First-principles data

crystal  space group  functional  result
Pd₅Ni  #189  PBEsol  computed energy band gap 0.00 eV
TiSTe  #166  rVV10  enthalpy of formation -1.06 eV atom⁻¹